Computed values

tetragonal SnBeCu2S4 (I-4, no. 82)
functional: DD-r2SCANH with spin-orbit coupling
lowest direct band-to-band transition energy minus band gap in DD-r2SCANH: 0.00 eV

tetragonal YLiF4
functional: DD-r2SCANH with spin-orbit coupling
lowest direct band-to-band transition energy minus band gap in DD-r2SCANH: 0.00 eV

monoclinic CuSi2N3 (Cc, no. 9)
functional: DD-r2SCANH with spin-orbit coupling
lowest direct band-to-band transition energy minus band gap in DD-r2SCANH: 0.05 eV

TeO3 (R-3c)
functional: DD-r2SCANH with spin-orbit coupling
lowest direct band-to-band transition energy minus band gap in DD-r2SCANH: 0.00 eV

monoclinic TiRb2O3 (C2/m, no. 12)
functional: DD-r2SCANH with spin-orbit coupling
lowest direct band-to-band transition energy minus band gap in DD-r2SCANH: 0.14 eV

red ZnP2
functional: DD-r2SCANH with spin-orbit coupling
lowest direct band-to-band transition energy minus band gap in DD-r2SCANH: 0.13 eV

monoclinic MgCuSi3N5 (Cc, no. 9)
functional: DD-r2SCANH with spin-orbit coupling
lowest direct band-to-band transition energy minus band gap in DD-r2SCANH: 0.00 eV

tetragonal CdCaRb2F6 (P4/mbm, no. 127)
functional: DD-r2SCANH with spin-orbit coupling
lowest direct band-to-band transition energy minus band gap in DD-r2SCANH: 0.00 eV

tetragonal KB5C (P4mm, no. 99)
functional: DD-r2SCANH
lowest direct band-to-band transition energy minus band gap in DD-r2SCANH: 0.09 eV

monoclinic Ca2Ag2Bi2Ge2O2H2S7 (P21/m, no. 11)
functional: DD-r2SCANH with spin-orbit coupling
lowest direct band-to-band transition energy minus band gap in DD-r2SCANH: 0.06 eV

tetragonal Ga3CuP2S2 (P-4m2, no. 115)
functional: DD-r2SCANH with spin-orbit coupling
lowest direct band-to-band transition energy minus band gap in DD-r2SCANH: 0.00 eV

monoclinic Ca3Li4Si2N6 (C2/m, no. 12)
functional: DD-r2SCANH
lowest direct band-to-band transition energy minus band gap in DD-r2SCANH: 0.23 eV